Calculated properties

r2SCAN+rVV10 on rescaled r2SCAN geometries predicts that Cl bound to the Si vacancy in Pd2Si (P-62m, hexagonal) (the lowest of the inequivalent Si sites, Cl next to 9 Pd) (remark: not checked against measurements) has a binding energy of interstitial Cl to the vacancy (positive if they attract, without zero-point energy) of 2.55 eV and a binding energy of interstitial Cl to the vacancy (positive if they attract, with zero-point energy from r2SCAN) of 2.54 eV.